DFT results

DFT (r2SCAN) gives tetragonal MgLiCuSnSe4 (I-4) a formation energy of -0.85 eV atom⁻¹.

hybrid DFT (HSE06) gives monoclinic InGaB3P5 (Cm) (remark: doubtful: it includes the strain energy of another functional's geometry) a formation energy of -0.19 eV atom⁻¹.

SevenNet-l3i5+D3(BJ) (machine-learned potential) predicts that rhombohedral BiAlSb2S6 (R3m) has a formation energy of -0.54 eV atom⁻¹.

DFT-PBEsol predicts that Mo3RuCN3 (Pm) has a formation energy of -0.26 eV atom⁻¹.

DFT (r2SCAN) gives BAl3P3As (Pm) a formation energy of -0.44 eV atom⁻¹.

MACE-MPA-0+D3(BJ) (machine-learned potential) gives trigonal Cd2HgZn3Se6 (P3m1) a formation energy of -0.54 eV atom⁻¹.

DFT (r2SCAN) gives NiAsS (Pmn21) a formation energy of -0.39 eV atom⁻¹.

rev-vdW-DF2 predicts that trigonal HfTi2S3Se3 (P3m1) (remark: doubtful: it includes the strain energy of another functional's geometry) has a formation energy of -1.36 eV atom⁻¹.

DFT-PBEsol predicts that tetragonal LaMo2Ga2C (P4/mmm) has a formation energy of -0.39 eV atom⁻¹.

DFT-PBEsol predicts that monoclinic Pd3Pt3Ag2 (C2/m) has a formation energy of -0.02 eV atom⁻¹.

DFT (r2SCAN) predicts that rhombohedral Sn2AsTe (R-3m) has a formation energy of -0.12 eV atom⁻¹.

hybrid DFT (HSE06) gives TaW4 (R-3m) a formation energy of -0.08 eV atom⁻¹.

PET-OMAD-S (machine-learned potential) gives orthorhombic Ge2Si3 (Imma) a formation energy of 0.01 eV atom⁻¹.

DFT-PBEsol predicts that trigonal MnNiPdO6 (P312) (remark: doubtful: it includes the strain energy of another functional's geometry) has a formation energy of -0.93 eV atom⁻¹.

PET-MAD-S 1.6 (machine-learned potential) gives tetragonal TaVPd2Si4 (P4/mmm) a formation energy of -0.31 eV atom⁻¹.

SevenNet-0+D3(BJ) (machine-learned potential) predicts that rhombohedral Sr2ScSbO6 (R-3) has a formation energy of -2.86 eV atom⁻¹.

hybrid DFT (HSE06) predicts that CaPt2B2C (I4/mmm) (remark: doubtful: it includes the strain energy of another functional's geometry) has a formation energy of -0.57 eV atom⁻¹.

hybrid DFT (HSE06) gives hexagonal Ta2TiN3 (P63/mmc) a formation energy of -1.16 eV atom⁻¹.

hybrid DFT (HSE06) predicts that tetragonal Zn4OTe2S (P-42m) (remark: doubtful: it includes the strain energy of another functional's geometry) has a formation energy of -0.72 eV atom⁻¹.

TM gives tetragonal Pb5SSe2Te2 (I4mm) a formation energy of -0.46 eV atom⁻¹.

optB86b-vdW predicts that tetragonal GaAl4As5 (I-4m2) has a formation energy of -0.45 eV atom⁻¹.

hybrid DFT (HSE06) gives orthorhombic BaSrCu2Cr2As4 (C222) a formation energy of -0.66 eV atom⁻¹.

DFT (r2SCAN) gives monoclinic Ga5P4Sb (Cm) a formation energy of -0.43 eV atom⁻¹.

r²SCAN+SOC predicts that tetragonal YZrGe (P4/nmm) has a formation energy of -0.83 eV atom⁻¹.

MS0 gives trigonal Na3HF2 (P-3m1) a formation energy of -1.97 eV atom⁻¹.

r²SCAN+D3(BJ) predicts that monoclinic In6PSb3As2 (C2) has a formation energy of -0.27 eV atom⁻¹.

PET-OMat-S (machine-learned potential) gives KCdP (P-6m2) a formation energy of -0.34 eV atom⁻¹.

r²SCAN+SOC gives orthorhombic Ag2CdSnS2Se2 (Fmm2) (remark: doubtful: it includes the strain energy of another functional's geometry) a formation energy of -0.44 eV atom⁻¹.

DFT-PBEsol predicts that orthorhombic WNi2 (Immm) has a formation energy of -0.11 eV atom⁻¹.

DFT-PBEsol gives Lu3NbO7 (Cmcm) a formation energy of -3.33 eV atom⁻¹.

DFT (r2SCAN) predicts that orthorhombic SnGeO4 (Pmmm) has a formation energy of -1.75 eV atom⁻¹.

hybrid DFT (HSE06) predicts that TiCu3S4 (P-43m) has a formation energy of -0.72 eV atom⁻¹.